{"compound": "Sr3PtIn3", "space_group": "C2/m", "method": "r2SCAN meta-GGA", "11 component of the elastic stiffness tensor in Voigt notation [GPa]": 54.7, "12 component of the elastic stiffness tensor in Voigt notation [GPa]": 29.5, "13 component of the elastic stiffness tensor in Voigt notation [GPa]": 23.7, "22 component of the elastic stiffness tensor in Voigt notation [GPa]": 46.7, "23 component of the elastic stiffness tensor in Voigt notation [GPa]": 31.6, "33 component of the elastic stiffness tensor in Voigt notation [GPa]": 71.2}